First-principles data

IrCu in P-3m1, (0001) surface
functional: the study of adsorption in HSE06 (starting from r2SCAN's structures)
remark: on one of two sides that nearly tie
adsorption energy of H by HSE06: -0.22 eV
adsorption energy of CO by HSE06: -0.64 eV
adsorption energy of H less that of CO by HSE06: 0.42 eV

Al4 Rh2 V1 (001) surface in I4/mmm
functional: the study of adsorption in HSE06 (starting from r2SCAN's structures)
adsorption energy of H by HSE06: -0.74 eV
adsorption energy of CO by HSE06: -1.59 eV
adsorption energy of H less that of CO by HSE06: 0.85 eV

MgGa2SiP4 in I-4, (100) surface
functional: the study of adsorption in HSE06 (starting from r2SCAN's structures)
adsorption energy of H by HSE06: -0.37 eV

Ba20 O1 Te19 (001) surface in P-1
functional: the study of adsorption in HSE06 (starting from r2SCAN+rVV10's structures)
remark: at this coverage
adsorption energy of H by HSE06: 0.04 eV